DFT results

Q: What does PET-OMat-S (machine-learned potential) give for TiTa3Si2 [Fmm2, #42] (remark: without LO-TO splitting)?
A: The highest Γ-point phonon frequency is 423 cm-1.

Task: estimate the r2SCAN result for Be2Cd2ZnHgS6 [Cm, #8] (remark: without LO-TO splitting).
Answer: highest Γ-point phonon frequency 605 cm-1

Task: estimate the r2SCAN result for hexagonal delafossite ScCuO2 (-3% uniaxial deformation along [1-100], cell otherwise fixed) (remark: without LO-TO splitting).
Answer: highest Γ-point phonon frequency 766 cm-1

Q: What does PBEsol give for Rb2Hg2TeSe [C2/m, #12] (remark: without LO-TO splitting)?
A: The highest Γ-point phonon frequency is 240 cm-1.